crystal  space group  case  functional  result
ordered Hf<sub>0.5</sub>Zr<sub>0.5</sub>O<sub>2</sub>  P2<sub>1</sub>, No. 4  Au<sub>i</sub>, chemically ordered alloy  r²SCAN  Bader charge of the Au atom (defect charge +4) 1.21 e; Bader charge of the Au atom (defect charge +3) 1.02 e; Bader charge of the Au atom (defect charge +1) 0.36 e; Bader charge of the Au atom (defect charge -1) -0.50 e
ordered In<sub>0.25</sub>Al<sub>0.75</sub>As  P-43m, No. 215  Au<sub>In</sub>, chemically ordered alloy  r²SCAN  Bader charge of the Au atom (defect charge -1) -0.25 e; Bader charge of the Au atom (defect charge -2) -0.31 e